First-principles data

tetragonal ZnY₂GeN₄ (No. 82) by r2SCAN -> hole effective mass m_h* harmonically averaged over directions 2.094 m₀